Calculated properties

With r2SCAN+rVV10, we obtain for neutral antisite W on the Rh sublattice (next to 12 Rh) in cubic WRh7 in Fm-3m (in the rhodium-rich limit, using a cell of 32 atoms) (remark: doubtful: it includes the strain energy of another functional's geometry) a ΔEf of -0.28 eV.

Calculations on triclinic GaAlSTeSe in P1 with PET-OMAD-S (machine-learned potential) yield a shear sound speed (polycrystalline) of 2.120 km s⁻¹ and a θD from elastic constants of 236.4 K.

With hybrid DFT (HSE06), we obtain for K2Cd2F2Br3Cl in Pm a mixing energy relative to KCdFCl2 and KCdFBr2 in the P21/m structure of 1.673 meV/atom.

Calculations on the (110) face of tetragonal Nb3Ag2 in I4/mmm (film thickness 9.5 Å) with HISS yield a WF of 4.47 eV.

Calculations on monoclinic Ni7In3 in C2/m with DFT-PBEsol yield a θD from elastic constants of 362.7 K.

In the lab, Ga0.75Al0.25As (alloy, F-43m) shows a band gap of 1.81 eV (film, 300 K, direct, reflectivity). Calculations on Ge substituting for As (next to 2 Al and 2 Ga) in Ga3AlAs4 in P-4m2 (1 in 16) with hybrid DFT (HSE06) yield a computed maximum gap around the Fermi energy of 1.393 eV and a computed ε(lowest unoccupied) − ε(highest occupied) of 0.000 eV.

Calculations on hexagonal TaMo3Se6Te2 in P-6m2 with rVV10 yield a density of electronic states g(E) within roughly 0.4 eV on either side of the Fermi level of 0.284 states/eV per atom, a modulus of rigidity (Hill average) of 19.45 GPa, a VRH Young's modulus of 50.82 GPa, a c11 of 98.72 GPa, a c12 of 54.90 GPa and a c13 of 16.85 GPa.

With SevenNet-0 (machine-learned potential), we obtain for hexagonal SrPtIn in P-62m a modulus of rigidity (Hill average) of 19.06 GPa, a VRH Young's modulus of 52.28 GPa, a c11 of 93.46 GPa, a c12 of 51.84 GPa, a c13 of 60.31 GPa and a c33 of 78.61 GPa.

With optB88-vdW, we obtain for In substituting for Sn (site 1 of 3) in Sn5Te6 in C2/m (1 in 15) (remark: doubtful: it includes the strain energy of another functional's geometry) a ΔE_sub of -0.09 eV.

With DFT-PBEsol, we obtain for Ca-site Sr in tetragonal CaRu2P2 in I4/mmm (1/5 substitution) a ΔE_sub of 0.30 eV.

Calculations on Si-site Fe in orthorhombic Mg2GeSiN4 in Pmn2_1 (1/4 substitution) with hybrid DFT (HSE06) yield a computed maximum gap around the Fermi energy of 1.699 eV, a computed ε(lowest unoccupied) − ε(highest occupied) of 1.254 eV, a net spin magnetisation per cell of 4 μB and a maximum spin magnetic moment on a single atom of 3.307 μB.

With r2SCAN+SOC, we obtain for Se substituting for S in LiCNS in Pnma (1 in 16) (remark: doubtful: it includes the strain energy of another functional's geometry) a ΔE_sub of 0.60 eV.

With OFR2, we obtain for Ag2In2Sn in P4/mbm a computed band gap Eg of 0.00 eV.

With r2SCAN+SOC, we obtain for tetragonal Mg6GaAl in P4/mmm a density of electronic states g(E) within roughly 0.4 eV on either side of the Fermi level of 0.392 states/eV per atom.

With PBEsol+D3(BJ), we obtain for the (100) face of orthorhombic calcium peroxide (CaO2) in Pna2_1 (film thickness 14.0 Å) an E_vac − E_VBM of 3.76 eV.

With DFT (LDA), we obtain for trigonal Bi3Sb3Se2Te7 in P3m1 a computed ε(lowest unoccupied) − ε(highest occupied) of 0.133 eV.

With DFT (r2SCAN), we obtain for the (110) surface of MnCu2Al Heusler alloy in Fm-3m (6.2 Å film) (remark: doubtful) a spin polarisation of the electronic states near the Fermi level of -1.13 %.

Calculations on a neutral Sn interstitial in tetragonal CFTS (Cu2FeSnS4) in P-42m (supercell of 32 atoms) with DFT (r2SCAN) yield a density of electronic states g(E) within roughly 0.4 eV on either side of the Fermi level of 0.257 states/eV per atom, a spin polarisation of the electronic states near the Fermi level of -9.22 %, a net spin magnetisation per cell of 0.946 μB and a maximum spin magnetic moment on a single atom of 3.287 μB.

Calculations on the (010) face of orthorhombic europium(II) hydride (EuH2) in Pnma (film thickness 5.4 Å) with DFT-PBEsol yield an E_vac − E_VBM of 1.93 eV.

Calculations on Zn-site Cd (site 2 of 3) in monoclinic Ca6Zn5Ga in C2/m (1/15 substitution) with r2SCAN+SOC (remark: doubtful: it includes the strain energy of another functional's geometry) yield a ΔE_sub of -0.25 eV.

With r2SCAN+SOC, we obtain for the (100) face of monoclinic KAgInCl6 in C2 (film thickness 10.4 Å) (remark: doubtful: it includes the strain energy of another functional's geometry) a surface energy γ of 0.16 J/m^2.

Calculations on Ti2Co3NiSi3Ge in P1 with r2SCAN+rVV10 yield an average volume per atom of 12.8 Å^3/atom.

With hybrid DFT (HSE06), we obtain for CeNiAl4 in Cmcm (remark: doubtful: the average over energy may be far from the value at the Fermi level itself, and can even change the other way) a density of electronic states g(E) within roughly 0.4 eV on either side of the Fermi level of 0.504 states/eV per atom.

With hybrid DFT (HSE06), we obtain for cubic Ta3In in Pm-3n (remark: doubtful: it includes the strain energy of another functional's geometry) an E_form of 0.08 eV per atom.

With GW (G0W0@r2SCAN), we obtain for monoclinic CaMgVO4F in C2/c a computed maximum gap around the Fermi energy of 6.915 eV and a computed ε(lowest unoccupied) − ε(highest occupied) of 6.915 eV.

With MACE-MPA-0 (machine-learned potential), we obtain for a neutral O interstitial in Si3C in Cmcm (32-atom cell, C-rich) (remark: doubtful: it relaxed to a cell whose proportions differ from the given one's by over 8%) a ΔEf of -2.74 eV.

Calculations on tetragonal Ag9Al2Sn in P4/mmm with hybrid DFT (HSE06) yield a density of electronic states g(E) within roughly 0.4 eV on either side of the Fermi level of 0.248 states/eV per atom.

Calculations on Ag-site Cu in hexagonal SrMg9Ag2 in P6/mmm (1/12 substitution) with DFT-PBEsol yield a density of electronic states g(E) within roughly 0.4 eV on either side of the Fermi level of 0.419 states/eV per atom.

Calculations on orthorhombic SrCa3Ge2 in Pmc2_1 with HSE12s yield a computed min. direct gap of 0.744 eV and a hole effective mass (harmonic mean over directions) of 0.294 m_e.

With DFT-PBEsol, we obtain for orthorhombic Y4Ni3PdAs4 in Pmm2 a computed band gap Eg of 0.00 eV.

With mBEEF, we obtain for a neutral Zr interstitial in tetragonal ZrTaV2Ge2 in P4mm (supercell of 24 atoms) a density of electronic states g(E) within roughly 0.4 eV on either side of the Fermi level of 0.563 states/eV per atom.

Calculations on tetragonal Rb3MnH5 in I4/mcm with HLE17 (remark: not the ground state) yield a maximum spin magnetic moment on a single atom of 4.447 μB.